Calculated properties

formula  space group  case  functional  Debye temperature from elastic constants [K]
hexagonal BaAl<sub>2</sub>Ga<sub>2</sub>O<sub>7</sub>  #176  P = 4.5 GPa  hybrid DFT (HSE06)  584.5
monoclinic Pd<sub>2</sub>In  #12  -  DFT (r2SCAN)  279.4